PBEsol predicts that tetragonal Sc₃Si₂N₃O₄ (No. 119) (at 5 GPa) has an average volume per atom of 9.2 Å^3/atom.

PBEsol predicts that K2PdBr4 (P4/mmm) (on the lattice of K2PdCl4) (remark: doubtful) has a static dielectric constant of 5.4.

r²SCAN gives rhombohedral HfTa₄W₂C₇ (No. 160) (+1.5% biaxial strain in the (0001) plane, other dimensions held) a near-Fermi-level density of states (DOS, window half-width ≈ 0.4 eV) of 0.337 states/eV per atom, an elastic strain energy of 11.34 meV per atom and an average in-plane normal stress (+ tensile, − compressive) of 10.81 GPa.

PBEsol gives Mg2STe (P3m1) (+2% biaxial strain in the (11-20) plane) a lowest zone-center optical phonon frequency (negative if imaginary) of 59.57 cm-1.